Simulation summary

Cu₂CdSnO₄ (space group P3̄1m, trigonal) by PBEsol+U → density of states N(E) averaged over approximately E_F ± 0.4 eV 0.135 states/eV per atom